DFT results

Within vdW-DF3-opt1, a neutral Zr interstitial in Hf2ZrN in Pnna (32-atom cell) is found to have a density of states within about 0.4 eV of the Fermi level of 0.650 states/eV per atom.
Within DFT (PBEsol), RhPtNi2Ge2 in P4mm is found to have an energy of formation of -0.5 eV per atom.
Within HISS, Sr2CaI6 in C2/m, no. 12 is found to have a theoretical smallest direct gap of 5.276 eV.
Within DFT (PBEsol), PbCdSn2Te2Se2 in Pmmm is found to have a volume of 28 Å³ per atom.
Within r2SCAN+rVV10, a neutral hydrogen interstitial defect in Co3Se4O10Cl2 in C2/m, no. 12 (38 atoms/cell) is found to have a net spin moment of the cell of 17 μB and a largest spin moment on one atom of 2.623 μB.
Within DFT (PBEsol), bismuth on the silicon site in Zn2SnSiN4 in Pmn2_1, no. 31 (substitution level 1/4) is found to have a substitution energy of 6.5 eV.
Fe4IrCoSi2 in P-4m2, no. 115 was studied in DFT (PBEsol), where its largest spin moment on one atom equals 2.692 μB.
Phosphorus on the nitrogen site in perovskite LaZrNO2 (substitution level 1/8) was studied in DFT (PBEsol) (remark: doubtful: the cell isn't fully relaxed), where its substitution energy equals 2.3 eV.
Within HSEsol, Ga4N3As in Cm, no. 8 is found to have a density of states within about 0.2 eV of the Fermi level of 0.041 states/eV per atom.
The (100) surface of Ta3NbV in C2/m (19.8 Å film) was studied in DFT (PBEsol), where its work function equals 3.8 eV.
Copper on the iridium site in MoIr3 in P6_3/mmc, no. 194 (substitution level 1/18) was studied in HSE12s, where its density of states within about 0.4 eV of the Fermi level equals 0.504 states/eV per atom.
The (110) surface of La3Cu in P4/mmm (7.7 Å film) was studied in optB88-vdW, where its work function equals 3.0 eV.
Within r2SCAN meta-GGA, Mg substituting for Li in Li2VGeO5 in P4/nmm (12.5% Mg) is found to have a net spin moment of the cell of 5 μB and a largest spin moment on one atom of 1.091 μB.
Within DFT (PBEsol), IrRh2Ni2Al5 in R3m, no. 160 is found to have an elastic constant C33 of 363.7 GPa, an elastic constant C44 of 34.03 GPa and a Poisson's ratio (Hill average) of 0.387.
Within DFT-LDA, Ga2TeSe4 in C2/m, no. 12 (remark: doubtful: the cell and its end members may not have kept one structure) is found to have an energy of mixing from Ga2Se5 and Ga2Te5 in the C2/m structure of -45.60 meV/atom.
Hf5Zr2C7 in I4/mmm was studied in rev-vdW-DF2 (remark: doubtful: it includes the strain energy of another functional's geometry), where its energy of formation equals -1.1 eV per atom.
Within DFT (PBEsol), the (010) facet of TaRu in Cmmm, no. 65 (d_slab = 10.1 Å) is found to have a density of states within about 0.2 eV of the Fermi level of 0.895 states/eV per atom.
Pb substituting for Ga in Nb2GaC in R-3m (1 in 7) was studied in DFT (PBEsol), where its substitution energy equals 1.0 eV.
Within TM, Cu4Ge2SeS5 in P1, no. 1 (remark: doubtful: it includes the strain energy of another functional's geometry) is found to have an energy of mixing from Cu2GeSe3 and Cu2GeS3 in the Cc structure of 7.154 meV/atom.
Within r2SCAN meta-GGA, La2Co3RuGe4 in P-4m2 is found to have a lattice constant a of 4.162 Å and a lattice constant c of 10.17 Å.
Within PET-OMat-S (machine-learned potential), LaPd4AlIn in I-4m2 is found to have a volume of 19 Å³ per atom.
Within HSE06 hybrid DFT, a neutral hafnium-on-germanium antisite in HfGe2SiO8 in C2/m, no. 12 (24-site supercell, all Δμ = 0 relative to the elemental phases) (remark: doubtful) is found to have a defect formation energy of -4.8 eV.
Within PET-OMat-S (machine-learned potential), the (010) facet of Ir7Rh3 in C2/m, no. 12 (d_slab = 5.7 Å) is found to have a surface energy of 2.8 J/m².
Within MS-PBEl, a neutral silver monovacancy (site 3 of 3) in Ca4MgAg3 in P4/mmm, no. 123 (32-site supercell, all Δμ = 0 relative to the elemental phases) (remark: doubtful: it includes the strain energy of another functional's geometry) is found to have a defect formation energy of 0.7 eV.